{"formula": "CsScS3", "sg": "#14", "case": "temperature: 300", "xc": "Boltzmann equation in PET-MAD, on a structure that the potential relaxed and DFT didn't", "ratio of coherences' conductivity κC to total lattice thermal conductivity at 300 K (Boltzmann equation, machine-learned force field) [%]": 12, "proportion of heat-carrying phonon scattering due to 4-phonon interactions at 300 K (Peierls-Boltzmann equation, machine-learning force field) [%]": 13, "Λ50 at 300 K (phonon BTE, MLIP) [nm]": 7.0}
{"formula": "K3Ta3O6(BO3)2", "sg": "#189", "xc": "HSE06, on the structure from r2SCAN", "ε∞ (HSE06)": 3.64}